Within DFT-r2SCAN, PbZrGeO<sub>5</sub> [C2/c, No. 15] is found to have a 6s-projected electron count per Pb site in the occupied bands of 1.9, a DOS-weighted average of E − E<sub>VBM</sub> over occupied Pb 6s states of -5.32 eV, a 6p-projected electron count per Pb site in the occupied bands of 0.8, a DOS-weighted average of E − E<sub>VBM</sub> over occupied Pb 6p states of -3.16 eV, a 4d-projected electron count per Zr site in the occupied bands of 1.7 and a DOS-weighted average of E − E<sub>VBM</sub> over occupied Zr 4d states of -3.51 eV. YScWO<sub>6</sub> [P-31c, No. 163] was studied in DFT-r2SCAN, where its 2p-projected electron count per O site in the occupied bands equals 4.9 and its DOS-weighted average of E − E<sub>VBM</sub> over occupied O 2p states equals -1.94 eV. Within DFT-r2SCAN, ZrTi<sub>4</sub>S<sub>8</sub> [R-3m, No. 166] is found to have a 4d-projected electron count per Zr site in the occupied bands of 2.8, a 3d-projected electron count per Ti site in the occupied bands of 2.7, a mean energy of the filled titanium 3d states measured from the Fermi level of -3.36 eV, a 3p-projected electron count per S site in the occupied bands of 4.6 and a mean energy of the filled sulfur 3p states measured from the Fermi level of -4.14 eV. Within DFT-r2SCAN, KZrS<sub>2</sub> [R-3m, No. 166] is found to have a 3p-projected electron count per K site in the occupied bands of 6.0, a mean energy of the filled potassium 3p states measured from the Fermi level of -15.58 eV, a 4d-projected electron count per Zr site in the occupied bands of 2.8, a 3p-projected electron count per S site in the occupied bands of 4.8 and a mean energy of the filled sulfur 3p states measured from the Fermi level of -4.48 eV. Within r2SCAN+rVV10, K2Ce2PuS6 [C2/m] is found to have a 5f-projected electron count per Pu site in the occupied bands of 5.2, a mean energy of the filled plutonium 5f states measured from the Fermi level of -0.77 eV, a 3p-projected electron count per S site in the occupied bands of 4.7 and a mean energy of the filled sulfur 3p states measured from the Fermi level of -2.52 eV. BaSr<sub>12</sub> [I4/m, No. 87] was studied in DFT-r2SCAN, where its 5p-projected electron count per Ba site in the occupied bands equals 6.0 and its mean energy of the filled barium 5p states measured from the Fermi level equals -14.75 eV. Within r2SCAN+U, AgFeCr<sub>2</sub>O<sub>8</sub> [P-3m1, No. 164] is found to have a 2p-projected electron count per O site in the occupied bands of 4.7 and a DOS-weighted average of E − E<sub>VBM</sub> over occupied O 2p states of -3.04 eV. Within DFT-r2SCAN, K₃Tb₂ErO₆ [C2/m] is found to have a 2p-projected electron count per O site in the occupied bands of 5.0 and a DOS-weighted average of E − E<sub>VBM</sub> over occupied O 2p states of -1.07 eV.